First-principles data

With r2SCAN meta-GGA, we obtain for Mn₂Au₃ in I4/mmm a shear modulus G of 34.6 GPa and an elastic modulus (E) of 95.3 GPa. Calculations on a (001)-oriented surface of MgAl₂O₄ (magnesium aluminate) in C2/m with r2SCAN meta-GGA yield an ionization energy of 4.91 eV. Calculations on Mg₂Ga₂O₅ in Pbam with r2SCAN meta-GGA yield a theoretical density of 5.21 g/cm³, an E_hull (compound itself excluded from the hull) of 85 meV/atom and a cohesive energy of 5.03 eV atom⁻¹. Calculations on Fe₃O₄ (iron(II,III) oxide) in Pmma with r2SCAN+U (remark: the magnetic order is undecided) yield a maximum atomic magnetic moment μ_max of 3.91 μB, a net magnetization of 0.60 T and an energetic preference for ferromagnetism over the lowest-lying alternative ordering of -158 meV per magnetic atom. When Fe3O4 (Fd-3m) is measured, the ordered moment is 3.82 μB (for Fe, A site, polarized neutron diffraction). When Fe3O4 (spinel, Fd-3m) is measured, the saturation magnetisation is 0.6 T (293 K). Calculations on K₂Nb₄O₁₁ in P1 with r2SCAN meta-GGA yield a ΔHf of -2.81 eV atom⁻¹. Calculations on Ca₃ZrO₅ in Cmcm with r2SCAN meta-GGA yield a calculated minimum direct energy gap of 2.88 eV. With r2SCAN meta-GGA, we obtain for Fe₂Ru₃RhSn₂ in I4̄2d an average volume per atom of 14.8 Å³/atom. With r2SCAN+rVV10, we obtain for PdZrF₈ in P2₁ a ΔHf of -2.63 eV atom⁻¹. Calculations on BaB₂C₄ in Cmcm with r2SCAN+rVV10 yield a net spin moment of 0.00 μB per atom. Calculations on Sc3N in P6322 with r2SCAN meta-GGA yield a ΔHf of -0.99 eV atom⁻¹. Calculations on ThVO₄ in I4₁/amd with HSE06 hybrid DFT yield a calculated minimum direct energy gap of 2.55 eV, a theoretical density of 6.62 g/cm³ and an E_hull (compound itself excluded from the hull) of 9 meV/atom. Calculations on BaCl₂F₇ in P1 with r2SCAN meta-GGA yield a calculated bandgap energy of 3.40 eV. Calculations on FePo₂ in P3̄m1 with r2SCAN+rVV10 yield an average volume per atom of 27.4 Å³/atom. Calculations on Ti₂O₃ (titanium(III) oxide) in C2/m with r2SCAN+U yield a calculated bandgap energy of 1.05 eV. Experimentally, Ti2O3 (phase not stated) has a band gap of 0.2 eV (semiconducting phase below 390 K). With r2SCAN+U+rVV10, we obtain for SnV2O5 in Cc a ΔHf of -2.27 eV atom⁻¹. With r2SCAN meta-GGA, we obtain for BaMn₃S₄ in R3̄m a calculated minimum direct energy gap of 1.33 eV.